First-principles data

We ran GGA-PBEsol on intermetallic PdNiSn (10-10) (P-62m) (12.2 Å thick film) and found that its surface energy is 1.57 J/m².
When InAl3N2As2 (11-20) (P3m1) (5.5 Å thick film) is calculated with HSE, the EA is 4.21 eV.
We ran GGA-PBEsol on the (001) surface of MgYPd (Pnma) (12.8 Å film) and found that its surface energy is 1.27 J/m².
We ran r2SCAN+D4 on the barium indium telluride BaIn2Te4 (P4/nbm) and found that its formation energy per atom is -0.97 eV per atom.
When a (001)-oriented surface of beryllium thallium chloride BeTlCl3 (C2/m) (10.5 Å thick film) is calculated with r²SCAN, the surface energy is 0.06 J/m².
When a (100)-oriented surface of scandium tin telluride Sc5SnTe5 (C2/m) (12.2 Å thick film) is calculated with r²SCAN, the average nearest-neighbor distance is 2.860 Å, the film thickness measured between the outermost atomic centers is 10.81 Å and the smallest interatomic separation is 2.769 Å.
When Cd substituting for Ca (14-fold site) in Ca5MgGa2 (Fmmm) (1 in 20) is calculated with r2SCAN+SOC (remark: doubtful: it includes the strain energy of another functional's geometry), the energy of substitution is 0.07 eV.
When a neutral antimony monovacancy in CdSb2O6 (P-31m) (supercell size: 27 atoms, reference: pure elements) is calculated with r²SCAN (remark: doubtful: it includes the strain energy of another functional's geometry), the E_form is 13.62 eV.
When Bi substituting for Ta (next to 4 N and 2 O) in TaNO (C2/m) (1 in 16) is calculated with r2SCAN+rVV10, the energy of substitution is 7.59 eV.
We ran r²SCAN on intermetallic NiCu (Pnma) (remark: doubtful) and found that its volume is 10.9 Å3/atom.
We ran rev-vdW-DF2 on a (11-20)-oriented surface of silver chloride AgCl (R3m) (6.3 Å thick film) and found that its calculated band gap is 1.90 eV. Measurements on bulk AgCl (rock-salt, Fm-3m) find a band gap of 3.2 eV (300 K, indirect).
When a neutral magnesium monovacancy (site 1 of 2) in Mg2Zn2Se3Te (Cm) (supercell size: 32 atoms, reference: pure elements) is calculated with GGA-PBEsol, the E_form is 4.31 eV.
When a substitutional arsenic impurity at the germanium site in CaPtGeSi2 (I4mm) (1 out of 9) is calculated with BLYP, the DOS near EF (about ±0.4 eV) is 0.286 states/eV per atom.
We ran GGA-PBEsol on a substitutional gallium impurity at the tin site in a sheet of zirconium tin selenide ZrSnSe4 (x_Ga = 16.7%) and found that its work function Φ is 5.94 eV.
We ran HSE on a (100)-oriented surface of molybdenum cobalt nickel silicide Mo3CoNi2Si3 (Imm2) (5.5 Å thick film) (remark: doubtful: it includes the strain energy of another functional's geometry) and found that its surface energy is 2.07 J/m².
We ran r²SCAN on a (10-10)-oriented surface of hafnium nickel selenide Hf6NiSe2 (P-62m) (12.7 Å thick film) and found that its surface energy is 1.30 J/m².
We ran DFT-LDA on a neutral tin monovacancy (site 3 of 3) in tin germanide SnGe (P2_1) (24-atom supercell, Sn-rich conditions) (remark: doubtful: it includes the strain energy of another functional's geometry) and found that its E_form is 1.91 eV.
We ran rMS-RPBEl on V2CS2 (P-3m1) and found that its DOS near EF (about ±0.2 eV) is 0.306 states/eV per atom.
When Au4GeBi2 (P2_1/m) is calculated with GGA-PBEsol, the a-axis length is 6.718 Å, the b is 6.150 Å, the lattice parameter c is 7.608 Å, the density is 13.81 g/cm³, the average nearest-neighbor distance is 2.639 Å and the β (conventional cell) is 102.0 deg.
We ran r²SCAN on BaSrTiRuO6 (F-43m) and found that its incompressibility is 188 GPa.
We ran DFT-LDA on Ni2GeSi (P21/m) and found that its calculated band gap is 0.00 eV.
We ran N12 on the aluminum hafnium niobium carbide Al4Hf2NbC6 (R-3m) and found that its DOS near EF (about ±0.4 eV) is 0.185 states/eV per atom.
We ran GGA-PBEsol on intermetallic Mg4Zr8In19Pb (Cm) and found that its DOS near EF (about ±0.4 eV) is 0.459 states/eV per atom.
We ran mBEEF on a neutral arsenic monovacancy (site 3 of 8) in indium aluminum arsenide In5Al3As8 (Cm) (supercell size: 32 atoms, reference: pure elements) (remark: doubtful: it includes the strain energy of another functional's geometry) and found that its E_form is 2.41 eV.